## (Sc,W)-codoped HfO2 in the non-polar Pbcn phase, with Sc on 12.5% and W on 6.25% of cation sites, stress-free, one quasi-random Hf26Sc4W2O64 cell
r²SCAN+rVV10 results
effective coordination of Sc atoms: 5.7
mean Sc bond length: 2.099 angstrom
effective coordination of Hf atoms: 5.7
mean Hf bond length: 2.075 angstrom
effective coordination of W atoms: 5.3
mean W bond length: 1.894 angstrom

## Hf0.5Zr0.5O2:Sc,F (antipolar Pbca, Sc = 3.12% of cations, F = 1.56% of anions), stress-free, one quasi-random Zr16Hf15ScO63F cell
r²SCAN+rVV10 results
effective coordination of Sc atoms: 7.0
mean Sc bond length: 2.150 angstrom
effective coordination of Hf atoms: 6.9
mean Hf bond length: 2.134 angstrom
effective coordination of Zr atoms: 6.8
mean Zr bond length: 2.148 angstrom